{"formula": "Al1 Co2 Ir2 Ti2 Zn1", "sg": "#115", "xc": "r²SCAN", "volume [A^3/atom]": 13.4}
{"formula": "C6H6N4NiS2", "sg": "#19", "xc": "HSE06", "computed minimum vertical gap between the valence and conduction bands [eV]": 3.92}